According to DFT (PBE), Ag2Pb [Fm-3m] (on the lattice of Mg2Pb) has a density of states within about 0.2 eV of the Fermi energy of 0.468 states/eV per atom and a mean magnitude of the group velocity on the Fermi surface of 8.815 10⁵ m/s.
At the DFT (r2SCAN) level, a 2D sheet of GeSb2Se2Te2 (remark: doubtful: the k-points may have missed a band edge, or a crossing of bands) shows an effective mass of electrons of 0.18 m0.
At the rSCAN level, the chromium aluminum vanadium selenide Cr2AlVSe6 [R3, no. 146] (same cell size and shape as Cr2AlNbSe6) (remark: doubtful) shows a density of states within about 0.2 eV of the Fermi energy of 0.052 states/eV per atom and a spin polarisation near the Fermi level of 86.12 %.
At the MACE-MPA-0 (machine-learned potential) level, the V-Mn-Co-Bi compound V2MnCoBi2 [R3m, no. 160] shows a ΔH_f of 0.32 eV per atom.
At the DFT (PBEsol) level, dinickel germanide [P63/mmc, no. 194] (pressure: 9 GPa) shows a ΔV/V_0 of -4.002 %.
At the DFT (PBE) level, the Co-Ni-Ti-Al compound CoNi2TiAl4 [Pmmm, no. 47] shows a volume of 13.1 Å³/atom.
At the DFT (PBEsol) level, the titanium molybdenum nitride Ti2MoN3 [P-3m1, no. 164] (pressure: 5 GPa) shows a ΔV/V_0 of -1.489 %.
According to MACE-MPA-0 (machine-learned potential), the palladium platinum silicide PdPtSi2 [P21/m, no. 11] has a volume of 15.0 Å³/atom.
At the rVV10 level, the Na-Hg compound NaHg2 [P6/mmm, no. 191] shows a density of states within about 0.2 eV of the Fermi energy of 0.367 states/eV per atom.
According to LAK, a 2D sheet of titanium tin fluoride TiSnF8 (biaxially strained in plane by +2%) has a calculated VBM–CBM gap of 4.45 eV.
At the rev-vdW-DF2 level, SnReSe4 [P-3m1] (at 1.5 GPa) shows a density of states within about 0.2 eV of the Fermi energy of 0.460 states/eV per atom, a spin polarisation near the Fermi level of 52.12 % and a maximum site-projected spin moment of 0.865 μ_B.
According to DFT (PBE), TiMoRu2 [P4/mmm] has a density of states within about 0.2 eV of the Fermi energy of 0.745 states/eV per atom and a mean magnitude of the group velocity on the Fermi surface of 4.406 10⁵ m/s.